DFT results

Crystal & Space group & Method & Theoretical density [g/cm³] & Crystal binding energy relative to isolated atoms [eV per atom] & Density of states at the Fermi energy [per eV per atom] \\
\hline
tantalum vanadium carbide TaVC2 & P63/mmc, hexagonal & r²SCAN & 10.57 & 7.54 & 0.20 \\